Simulation summary

TaFeGe (space group P6<sub>3</sub>mc, hexagonal) by DFT-PBEsol -> volume 14 Å3/atom
IrPtB<sub>4</sub> (space group Pmm2, orthorhombic) by vdW-DF2 -> density of electronic states g(E) within roughly 0.4 eV on either side of the Fermi level 0.327 states/eV per atom
W2TiMoS8 (space group P3m1) by DFT (LDA) -> density of electronic states g(E) within roughly 0.4 eV on either side of the Fermi level 0.150 states/eV per atom
Ga<sub>2</sub>ScAl<sub>3</sub>N<sub>4</sub>P<sub>2</sub> (space group Cm, monoclinic) by PET-OMAD-S (machine-learned potential) -> G<sub>H</sub> 50.24 GPa, polycrystalline Young's modulus (Hill) 132.8 GPa, highest Γ-point phonon frequency of the simulation cell 695.9 cm-1, Hill-averaged Poisson ratio 0.322, longitudinal sound speed in the polycrystalline material 7.177 km/s, isotropic aggregate V<sub>S</sub> 3.681 km/s